Formula & Functional & Remark & Result \\
\hline
Se-site P in free-standing 2H-WSe2 single layer & rev-vdW-DF2 & a lower bound, as the guest's own compounds aren't counted; not checked against measurements & E_f (q = 0), W-rich, μ_P from black P 0.66 eV; E_f (q = 0), Se-rich, μ_P from black P 1.40 eV \\
CN substituting for S in freestanding monolayer 2H-WS2 & r2SCAN+rVV10 & not checked against measurements & formation energy when neutral (from graphite, N2 gas and α-S) 3.77 eV \\